DFT results

compound  system  functional  remark  result
reaction Ru(Me-amd)2* + O* → Ru(CH3NC(CH2)NCH3)(Me-amd)* + OH* on Ru(10-11)  Me-amd: N,N'-dimethylacetamidinate  harmonic transition-state theory on RPBE//rev-vdW-DF2  a lower path, on which other bonds change too, may exist  log₁₀(k1/s⁻¹), forward step, per site with θ = 1 for each adsorbed reactant, T = 200 °C -0.7; log₁₀(k1/s⁻¹), forward step, per site with θ = 1 for each adsorbed reactant, T = 300 °C 1.8; log₁₀(k1/s⁻¹), forward step, per site with θ = 1 for each adsorbed reactant, T = 400 °C 3.5; log10(k_rev/s⁻¹) at 300 °C, per site at unit coverages 3.7
the reaction Mo((CH3)3CN)2(N(CH3)2)2* → Mo((CH3)3CN)2(N(CH3)2)* + N(CH3)2* on Mo(110) precovered with 3.4 C2H5 per nm²  1.75 nm² cell  harmonic transition-state theory on optB88-vdW//rev-vdW-DF2  the same calculation in rev-vdW-DF2 missed its lab check on clean surfaces' barriers; the layer rearranges into a higher form than its reference, and a lower one may exist; the barrier may be too high, as the path starts above the reactants' lowest state; may be too fast, as any rise to the separated fragments isn't counted  lg(k_fwd/s⁻¹) at 200 °C 8.3; lg(k_fwd/s⁻¹) at 300 °C 9.3; lg(k_fwd/s⁻¹) at 400 °C 10.0